Computed values

Compound  Symmetry  Case  Functional  Remark  Result
intermetallic V₈Pt  I4/mmm  -  r²SCAN  -  lattice constant a 8.883 Å; lattice constant c 3.054 Å; density 8.305 g/cm³; mean distance to the nearest neighbour 2.553 Å
Sc₃Ga₂Al₃P₈ (scandium gallium aluminum phosphide)  Cmm2  -  DFT-LDA  -  hole mass (harmonic mean over directions) 1.490 m_e
AsNa₆PS₈  Pm  uniaxial [001] strain of +2%  r2SCAN+rVV10  doubtful  hole mass (harmonic mean over directions) 4.697 m_e
Al₂Co₃NiPtTi₃  Cm  -  PBEsol+DMFT  -  largest lasting moment of a d shell in the paramagnet 0.585 μB; largest instantaneous moment of a d shell 1.602 μB; mass enhancement of the quasiparticles 1.621